Na2UTiN4 in No. 10
functional: r²SCAN + SOC
SOC-induced valence-band spin splitting: 0.00 meV
α (VB spin splitting): 0.00 eV Å
magnitude of the conduction-band spin splitting: 0.00 meV
conduction-band spin-splitting constant α: 0.00 eV Å

YMg2Ni9 in No. 166
functional: DFT-r2SCAN
density of states at the Fermi level: 0.66 per eV per atom

ordered Sn2.5Ge0.5Sb2 in No. 139
functional: r²SCAN+rVV10
heat of formation: 0.06 eV per atom

C6H9NO5S in No. 4
functional: r²SCAN+rVV10
shortest H–O distance: 0.99 angstrom
shortest H–N distance: 1.03 angstrom
shortest C–H distance: 1.08 angstrom
shortest C–O distance: 1.36 angstrom
closest C–C contact distance: 1.38 angstrom
shortest O–S distance: 1.45 angstrom